DFT results

Pd2Ag2Al(110) slab (space group No. 139), 8.2 Å film by PET-OMAD-S (machine-learned potential) => surface energy 1.37 J/m²
V5Mo4 (space group No. 139), neutral interstitial nitrogen (N_{i}), 27-atom cell, Mo-rich by HSE06 (remark: doubtful: it includes the strain energy of another functional's geometry) => formation energy -2.72 eV
Y3CuO6(110) slab (space group No. 2), 8.6 Å film by r2SCAN+D3(BJ) => computed band gap 1.10 eV
gamma2-Mn5Al8 (space group R3m), Mo substituting for Mn (next to 7 Al and 5 Mn), 1 in 10 by r2SCAN (remark: doubtful) => lattice constant a 12.90 Å, lattice constant c 7.919 Å, mean distance from the doped site to its 12 nearest neighbours 2.717 Å, change in volume per atom 2.046 %
KMnCl3 (space group P21/m), (001) surface, 8.0 Å film by HSE06 (remark: not the ground state) => mean distance to the nearest neighbour 2.544 Å, distance between the film's outermost nuclei 5.798 Å, shortest distance between two atoms 2.321 Å
arsenopyrite-type FeAsSe by r2SCAN => mean distance from Se to its 4 nearest neighbours 2.450 Å
LaRu2Si2N(100) slab (space group No. 139), 8.1 Å film by r2SCAN => mean distance to the nearest neighbour 2.083 Å, distance between the film's outermost nuclei 6.202 Å, shortest distance between two atoms 1.750 Å
Mg2IrCu3 (space group No. 166), neutral iridium antisite on the copper site (Ir_{Cu}), 24-atom cell, from the pure elements by r2SCAN => formation energy 0.07 eV
K5AuI4 (space group No. 139) by HSEsol => computed smallest direct gap 3.582 eV, hole mass (harmonic mean over directions) 4.771 m_e
orthorhombic beryllium silicon nitride, copper replacing silicon (Cu_{Si}), 1 in 8 by HSE06 => computed widest gap near the Fermi level 4.342 eV, computed gap between filled and empty levels 1.743 eV, net spin moment of the cell 3 μB, largest spin moment on one atom 0.840 μB
Y6RuGa2(10-10) slab (space group No. 189), 20.0 Å film by optPBE-vdW (remark: doubtful: it includes the strain energy of another functional's geometry) => surface energy 1.10 J/m²
SnGe7Te4 (space group No. 8) by HSE12s+SOC (remark: doubtful: it includes the strain energy of another functional's geometry) => energy of mixing from Sn2Te and Ge2Te in the Cmcm structure 25.70 meV/atom